Task: estimate the DFT (r2SCAN) result for MgPd6Al (P4/mmm).
Answer: bulk modulus 159 GPa

Q: What does PET-OMat-S (machine-learned potential) give for Mg₃Cd₄S₂Se₅ (R3m)?
A: The bulk modulus is 64 GPa.

Task: estimate the PET-MAD-S 1.6 (machine-learned potential) result for BiInHf₆ (Pm3̄) (on the lattice of Ti6InBi).
Answer: bulk modulus 202 GPa

Q: What does DFT (PBEsol) give for Pb₇Nb₁₀ (P3̄1m)?
A: The bulk modulus is 116 GPa.

Task: estimate the DFT (r2SCAN) result for NiNa₂H₄ (I4/mmm).
Answer: bulk modulus 44 GPa

Task: estimate the DFT (r2SCAN) result for PdPtCaGe₂ (I4̄m2).
Answer: bulk modulus 101 GPa

Q: What does PET-OMat-S (machine-learned potential) give for GaInAl2N4 (C2/m)?
A: The bulk modulus is 208 GPa.

Q: What does EAM (force field) give for NiPdCo (Imm2)?
A: The bulk modulus is 163 GPa.

Task: estimate the DFT (PBEsol) result for TlAl₇Ir₂Ba₂ (P2/m).
Answer: bulk modulus 62 GPa

Task: estimate the DFT (PBEsol) result for AlCr₂TiC₂ (P6₃/mmc).
Answer: bulk modulus 185 GPa

Task: estimate the EAM (force field) result for PtPd2Ni6 (C2/m).
Answer: bulk modulus 173 GPa

Q: What does MEAM (force field) give for FeCoNi3 (R3m)?
A: The bulk modulus is 197 GPa.

Task: estimate the PET-OMat-S (machine-learned potential) result for In₄ZnMgSe₈ (R3m).
Answer: bulk modulus 50 GPa

Task: estimate the EAM (force field) result for Co₂FeZr₂ (Immm).
Answer: bulk modulus 179 GPa

Task: estimate the MACE-MPA-0 (machine-learned potential) result for Mg₃AuCa (I4mm).
Answer: bulk modulus 33 GPa

Task: estimate the DFT (r2SCAN) result for ZnHgBe₂SeTe₃ (Pmm2).
Answer: bulk modulus 55 GPa

Task: estimate the PET-OMAD-S (machine-learned potential) result for Zn₈S₆TeSe (Pm).
Answer: bulk modulus 69 GPa

Task: estimate the hybrid DFT (HSE06) result for IrMoTaSc (F4̄3m).
Answer: bulk modulus 216 GPa

Task: estimate the PET-OMat-S (machine-learned potential) result for Zr4FeGa (P4/mcc).
Answer: bulk modulus 97 GPa

Q: What does hybrid DFT (HSE06) give for Sr3PbH2 (Cmcm)?
A: The bulk modulus is 28 GPa.

Q: What does DFT (r2SCAN) give for Ga₂AgMg₆ (P6̄2m)?
A: The bulk modulus is 53 GPa.

Q: What does DFT (PBEsol) give for ZnAl₂Fe₉ (P3̄m1)?
A: The bulk modulus is 170 GPa.

Task: estimate the rVV10 result for C₄Cl₃CoO₄Ge (R3).
Answer: bulk modulus 11 GPa

Q: What does DFT (r2SCAN) give for alpha-YSF (P4/nmm)?
A: The bulk modulus is 114 GPa.

Q: What does DFT-LDA give for Cu₂PdFe (I4̄m2)?
A: The bulk modulus is 201 GPa.

Q: What does PET-OMAD-S (machine-learned potential) give for SnPb₂S₂Te (P3̄m1)?
A: The bulk modulus is 51 GPa.

Task: estimate the DFT (PBEsol) result for Nb3WCo2Si4 (C2).
Answer: bulk modulus 235 GPa

Task: estimate the DFT (r2SCAN) result for VCr₃Cu₂S₈ (R3̄m).
Answer: bulk modulus 98 GPa

Q: What does PET-MAD-S 1.6 (machine-learned potential) give for AuCd5Ga4 (R-3m)?
A: The bulk modulus is 59 GPa.

Task: estimate the PET-OMat-S (machine-learned potential) result for HgAu₂Sc₃ (P4/mmm).
Answer: bulk modulus 90 GPa

Task: estimate the MACE-MPA-0 (machine-learned potential) result for Rh₇Ge (Pmm2).
Answer: bulk modulus 258 GPa

Task: estimate the r2SCAN+D3(BJ) result for VWS3Se (P3m1).
Answer: bulk modulus 55 GPa